Simulation summary

hydroxylated α-cristobalite SiO₂(101) (single silanols, 4.9 OH/nm²), band of the C-H stretch of CH3 bonded to N (the higher in wavenumber of 2 such; one mode per cell) at the reacting site after the step Zr-O-H* + Hf(NMe2)4 → Zr-O-Hf(NMe2)3* + HNMe2 (earlier: ZrCl4 binds at O-H and loses Cl as HCl, then H2O replaces the grafted group's Cl with OH, releasing HCl (three times)), 1.6 nm² per periodic cell | rev-vdW-DF2 (remark: not checked against measurements; the product may have lower forms) | IR band intensity per simulation cell (electric field along the surface normal) 18 km/mol